crystal, space group, case, measured, method, remark, result
ScSbSTe2, "Cm, monoclinic", "isolated sheet, number of layers: 2", -, PBE+D3(BJ), -, energy of cleavage 0.43 J m-2
ZnGeN2, "P21/c, monoclinic", -, -, PBEsol, -, minimum distance between any two atoms 1.852 Å
Sb2As2Se3Te3, "Cm, monoclinic", "Se-site Bi (BiSe) (site 1 of 3), 1-in-9 replacement", -, PBE+D3, -, calculated highest occupied to lowest unoccupied eigenvalue gap 0.000 eV
PtNiSi2 (100), "Pmn21, orthorhombic", film thickness 7.0 Å, -, r²SCAN, doubtful: it includes the strain energy of another functional's geometry, E_surf 1.72 J m-2
CSi3, C2/m, -, -, r²SCAN, -, average distance from C to its 4 nearest neighbors 1.921 Å
NiAs-type PdSb (11-20), -, film thickness 4.1 Å, -, revPBE, -, work function φ 4.04 eV
BiSbSeS2, "R3m, rhombohedral", -, -, LDA, doubtful: the gap is so narrow that the bands may be inverted, electron band mass 0.34 m_0
HfTiN, "Cmmm, orthorhombic", "Hf-site Pb (PbHf), with 12.5% lead", -, r²SCAN, -, unit-cell parameter a 6.938 Å; unit cell dimension b 7.709 Å; c lattice constant 3.155 Å; average of the 3 shortest interatomic distances from the doping site 2.525 Å; ΔV/V (per-atom volumes) 2.000 %
cubic V3Si, -, "neutral Si-on-vanadium antisite defect (Si(V)), 32-atom host supercell", -, r²SCAN, -, electronic DOS in a window of about ±0.4 eV centered on the Fermi energy 0.907 states/eV per atom
Ni5CuAl6 (010), "Cmmm, orthorhombic", film thickness 12.2 Å, -, PBEsol, -, electronic DOS in a window of about ±0.2 eV centered on the Fermi energy 0.436 states/eV per atom
Ga4Al4P3N5, "I-42m, tetragonal", -, -, PW91, doubtful, electronic DOS in a window of about ±0.4 eV centered on the Fermi energy 0.038 states/eV per atom
ordered Mg0.5Zn0.5Se (10-10), "P63mc, hexagonal", film thickness 10.8 Å, -, PBE+D3(BJ), -, conduction band minimum below the vacuum level 3.90 eV
NaSi2N3 (110), "Cmc21, orthorhombic", film thickness 9.5 Å, -, PBE, doubtful: it includes the strain energy of another functional's geometry, E_surf 1.35 J m-2
face-centered cubic Ru (111), -, film thickness 15.2 Å, -, WC+SOC, -, electronic DOS in a window of about ±0.2 eV centered on the Fermi energy 1.219 states/eV per atom
NiFe (001), "P2/m, monoclinic", film thickness 14.4 Å, -, EAM (force field), -, E_surf 1.33 J m-2
Ta2S5, "C2/m, monoclinic", "isolated sheet, 1L nanosheet", -, PBE+D3(BJ), -, average nearest-neighbor distance ⟨dNN⟩ 2.404 Å; thickness between the outermost atoms 4.667 Å; unit-cell parameter a 3.428 Å; unit cell dimension b 14.96 Å
Al4PAs2Sb, "P3m1, trigonal", "neutral missing Al atom (VAl) (next to 4 As), 32-atom simulation cell, with respect to the elemental phases", -, PBE, doubtful, formation energy E_f 3.17 eV
InGa2AlO6, "R3, rhombohedral", "Al-site Cd (CdAl), 1-in-4 replacement", -, PBEsol, -, substitutional energy 7.23 eV
Hf2V2CN3 (010), "C2/m, monoclinic", film thickness 4.6 Å, -, LDA, -, work function φ 3.65 eV
Ba3HfTi2O9, "Pmm2, orthorhombic", "neutral missing O atom (VO) (site 3 of 6), 30-atom host supercell", -, PBE, "doubtful: the moment doesn't fit the electron count, so bands are partly filled on this k-mesh", net magnetic moment of the simulation cell (spin only) 1.668 Bohr magnetons; maximum atom-resolved spin moment 0.293 Bohr magnetons
HfPdBi, "I4mm, tetragonal", -, -, PBE, -, lowest q = 0 optical phonon frequency ν_opt (minus sign if imaginary) 48.78 cm^-1
rutile SnO2 (100), -, film thickness 12.0 Å, "SnO2 (rutile, P42/mnm): electron affinity 4.5 eV (approximate, from conduction band minimum versus vacuum)", PW91, -, conduction band minimum below the vacuum level 6.87 eV
AgAl, R-3m, "(11-20) surface, 7.3 Å film", -, PBEsol, -, work function φ 4.42 eV
ordered Hf0.75Zr0.25S2, "P-3m1, trigonal", "isolated sheet, number of layers: 2", -, GLLB-SC, -, electron band mass 0.48 m_0